DFT results

MACE-MPA-0 (machine-learned potential) run on LaAgInGa [F-43m] finished: incompressibility = 57 GPa